Calculated properties

crystal  symmetry  functional  result
C16H13BrO2  P21  r²SCAN+rVV10  field gradient Vzz (Br) 76.5 ×10²¹ V/m²; field gradient's asymmetry (Br) 0.17; quadrupole coupling size (Br) 571 MHz; highest NQR line (Br) 287 MHz
K$_{2}$AgCuCl$_{6}$  C2/m, No. 12  r²SCAN+U+rVV10  field gradient Vzz (Cu) -9.45 ×10²¹ V/m²; field gradient's asymmetry (Cu) 0.03; quadrupole coupling size (Cu) 50.3 MHz; highest NQR line (Cu) 25.1 MHz
Y2RuGa2  C2/m  r2SCAN  field gradient Vzz (Ru) -4.50 ×10²¹ V/m²; field gradient's asymmetry (Ru) 0.91; quadrupole coupling size (Ru) 50.0 MHz; highest NQR line (Ru) 13.4 MHz
SrIrO$_{3}$  Cmcm, No. 63  r2SCAN  field gradient Vzz (Sr) 4.51 ×10²¹ V/m²; field gradient's asymmetry (Sr) 0.55; quadrupole coupling size (Sr) 33.3 MHz; highest NQR line (Sr) 5.40 MHz
SrAg$_{3}$Ga$_{3}$  R$\bar{3}$m, No. 166  r2SCAN  field gradient Vzz (Ga) -2.59 ×10²¹ V/m²; field gradient's asymmetry (Ga) 0.82; quadrupole coupling size (Ga) 10.7 MHz; highest NQR line (Ga) 5.92 MHz
Ca$_{7}$Mg$_{2}$N$_{6}$  C2/m, No. 12  r2SCAN  field gradient Vzz (Mg) 0.95 ×10²¹ V/m²; field gradient's asymmetry (Mg) 0.78; quadrupole coupling size (Mg) 4.58 MHz; highest NQR line (Mg) 1.26 MHz
La$_{2}$FeC$_{2}$  Pnma, No. 62  r2SCAN  field gradient Vzz (Fe) 4.74 ×10²¹ V/m²; field gradient's asymmetry (Fe) 0.23
Li$_{2}$GaAlS$_{4}$  I$\bar{4}$, No. 82  r2SCAN  field gradient Vzz (Ga) 0.00 ×10²¹ V/m²; field gradient Vzz (Al) 0.109 ×10²¹ V/m²; field gradient's asymmetry (Al) 0.00; quadrupole coupling size (Al) 0.387 MHz; highest NQR line (Al) 0.116 MHz; field gradient Vzz (S) 8.90 ×10²¹ V/m²
Y$_{2}$Rh$_{3}$Ga  R$\bar{3}$m, No. 166  r2SCAN  field gradient Vzz (Y) 2.99 ×10²¹ V/m²; field gradient's asymmetry (Y) 0.00; field gradient Vzz (Rh) 11.5 ×10²¹ V/m²; field gradient's asymmetry (Rh) 0.89; field gradient Vzz (Ga) -8.33 ×10²¹ V/m²; field gradient's asymmetry (Ga) 0.00
Y$_{2}$PdGe$_{3}$  Fmmm, No. 69  r2SCAN  field gradient Vzz (Pd) 3.77 ×10²¹ V/m²; field gradient's asymmetry (Pd) 0.13; quadrupole coupling size (Pd) 60.1 MHz; highest NQR line (Pd) 18.0 MHz
TiCu$_{6}$Zn  C2/m, No. 12  r2SCAN  field gradient Vzz (Ti) -2.70 ×10²¹ V/m²; field gradient's asymmetry (Ti) 0.47; quadrupole coupling size (Ti) 16.1 MHz; highest NQR line (Ti) 3.37 MHz; field gradient Vzz (Zn) 1.80 ×10²¹ V/m²; field gradient's asymmetry (Zn) 0.74
β-glycine (C$_{2}$H$_{5}$O$_{2}$N)  -  r²SCAN+rVV10  field gradient Vzz (N) 2.81 ×10²¹ V/m²; field gradient's asymmetry (N) 0.49; quadrupole coupling size (N) 1.39 MHz; highest NQR line (N) 1.21 MHz
Ti$_{2}$CoNiPt$_{2}$Zn$_{2}$  P$\bar{4}$m2, No. 115  r2SCAN  field gradient Vzz (Ti) -0.37 ×10²¹ V/m²; field gradient's asymmetry (Ti) 0.87; quadrupole coupling size (Ti) 2.22 MHz; highest NQR line (Ti) 0.436 MHz; field gradient Vzz (Co) -0.02 ×10²¹ V/m²; field gradient Vzz (Zn) -0.13 ×10²¹ V/m²
Sc$_{4}$Ge$_{2}$O  I4/mmm, No. 139  r2SCAN  field gradient Vzz (Ge) -3.31 ×10²¹ V/m²; field gradient's asymmetry (Ge) 0.00; quadrupole coupling size (Ge) 15.7 MHz; highest NQR line (Ge) 2.61 MHz; field gradient Vzz (O) 4.02 ×10²¹ V/m²; field gradient's asymmetry (O) 0.00
KAc$_{5}$Se$_{8}$  I$\bar{4}$, No. 82  r²SCAN+rVV10  field gradient Vzz (K) 0.87 ×10²¹ V/m²; field gradient's asymmetry (K) 0.00; quadrupole coupling size (K) 1.27 MHz; highest NQR line (K) 0.634 MHz
CaFe$_{2}$Ti$_{2}$(PO$_{4}$)$_{6}$  R3, No. 146  r²SCAN+U  field gradient Vzz (Ca) -5.25 ×10²¹ V/m²; field gradient's asymmetry (Ca) 0.00; quadrupole coupling size (Ca) 5.18 MHz; highest NQR line (Ca) 1.11 MHz
ZnFeF$_{5}$  P$\bar{1}$, No. 2  r²SCAN+U  field gradient Vzz (Zn) -6.48 ×10²¹ V/m²; field gradient's asymmetry (Zn) 0.65; quadrupole coupling size (Zn) 19.1 MHz; highest NQR line (Zn) 5.35 MHz
LaZnBiO  P4/nmm, No. 129  r2SCAN  field gradient Vzz (La) 12.3 ×10²¹ V/m²; field gradient's asymmetry (La) 0.00; quadrupole coupling size (La) 61.2 MHz; highest NQR line (La) 13.1 MHz; field gradient Vzz (Zn) -1.21 ×10²¹ V/m²; field gradient's asymmetry (Zn) 0.00
ScFe2B2C  I4/mmm  r2SCAN  field gradient Vzz (B) -1.54 ×10²¹ V/m²; field gradient's asymmetry (B) 0.00; quadrupole coupling size (B) 1.51 MHz; highest NQR line (B) 0.753 MHz; field gradient Vzz (C) -2.51 ×10²¹ V/m²; field gradient's asymmetry (C) 0.00
Sr$_{3}$Cu$_{4}$Al$_{2}$  C2/m, No. 12  r2SCAN  field gradient Vzz (Al) 2.28 ×10²¹ V/m²; field gradient's asymmetry (Al) 0.33; quadrupole coupling size (Al) 8.08 MHz; highest NQR line (Al) 2.37 MHz
BaAg2SiSe3S  Cm  r²SCAN+rVV10  field gradient Vzz (Ag) 10.7 ×10²¹ V/m²; field gradient's asymmetry (Ag) 0.02; field gradient Vzz (Ba) -2.49 ×10²¹ V/m²; field gradient's asymmetry (Ba) 0.72; quadrupole coupling size (Ba) 14.2 MHz; highest NQR line (Ba) 7.68 MHz
TiTaCAs  P$\bar{6}$m2, No. 187  r2SCAN  field gradient Vzz (Ti) 0.18 ×10²¹ V/m²; field gradient's asymmetry (Ti) 0.00; quadrupole coupling size (Ti) 1.06 MHz; highest NQR line (Ti) 0.227 MHz; field gradient Vzz (Ta) 0.89 ×10²¹ V/m²; field gradient's asymmetry (Ta) 0.00
AgNi$_{2}$CoF$_{8}$  Cmmm, No. 65  r²SCAN+U  field gradient Vzz (Co) -10.7 ×10²¹ V/m²; field gradient's asymmetry (Co) 0.05; quadrupole coupling size (Co) 108 MHz; highest NQR line (Co) 23.2 MHz
Ce1 In1 Pd2  #194  r2SCAN  field gradient Vzz (Pd) 3.00 ×10²¹ V/m²; field gradient's asymmetry (Pd) 0.03; quadrupole coupling size (Pd) 47.9 MHz; highest NQR line (Pd) 14.4 MHz; field gradient Vzz (In) 18.2 ×10²¹ V/m²; field gradient's asymmetry (In) 0.00
Sr2Ag6ZnGa  C2/m  r2SCAN  field gradient Vzz (Sr) 1.61 ×10²¹ V/m²; field gradient's asymmetry (Sr) 0.95; quadrupole coupling size (Sr) 11.9 MHz; highest NQR line (Sr) 1.83 MHz; field gradient Vzz (Zn) -5.68 ×10²¹ V/m²; field gradient's asymmetry (Zn) 0.23
NiPd$_{2}$Zn$_{4}$  I4/mmm, No. 139  r2SCAN  field gradient Vzz (Ni) -1.77 ×10²¹ V/m²; field gradient's asymmetry (Ni) 0.00; quadrupole coupling size (Ni) 6.95 MHz; highest NQR line (Ni) 3.47 MHz; field gradient Vzz (Pd) 1.77 ×10²¹ V/m²; field gradient's asymmetry (Pd) 0.00
YCuW2O8  P-1  r2SCAN  field gradient Vzz (W) 20.3 ×10²¹ V/m²; field gradient's asymmetry (W) 0.76
LiAlP2Se6  C2  r²SCAN+rVV10  field gradient Vzz (Li) -0.022 ×10²¹ V/m²; field gradient's asymmetry (Li) 0.22; quadrupole coupling size (Li) 0.021 MHz; highest NQR line (Li) 0.011 MHz; field gradient Vzz (Al) -0.40 ×10²¹ V/m²; field gradient's asymmetry (Al) 0.25
magnesium aluminate  Imma, No. 74  r2SCAN  field gradient Vzz (Mg) 0.68 ×10²¹ V/m²; field gradient's asymmetry (Mg) 0.86; quadrupole coupling size (Mg) 3.28 MHz; highest NQR line (Mg) 0.888 MHz
Er$_{3}$NiGaS$_{7}$  P6$_{3}$, No. 173  r2SCAN  field gradient Vzz (Ni) 1.09 ×10²¹ V/m²; field gradient's asymmetry (Ni) 0.00; quadrupole coupling size (Ni) 4.28 MHz; highest NQR line (Ni) 2.14 MHz; field gradient Vzz (Ga) -0.38 ×10²¹ V/m²; field gradient's asymmetry (Ga) 0.00
Na$_{5}$EuTaP$_{4}$  Cc, No. 9  r2SCAN  field gradient Vzz (Eu) -10.4 ×10²¹ V/m²; field gradient's asymmetry (Eu) 0.23; quadrupole coupling size (Eu) 226 MHz; highest NQR line (Eu) 67.2 MHz; field gradient Vzz (Ta) -7.49 ×10²¹ V/m²; field gradient's asymmetry (Ta) 0.28
La2CuAl  P21/m  r2SCAN  field gradient Vzz (Cu) 7.27 ×10²¹ V/m²; field gradient's asymmetry (Cu) 0.45; quadrupole coupling size (Cu) 38.7 MHz; highest NQR line (Cu) 20.0 MHz; field gradient Vzz (Al) -1.52 ×10²¹ V/m²; field gradient's asymmetry (Al) 0.46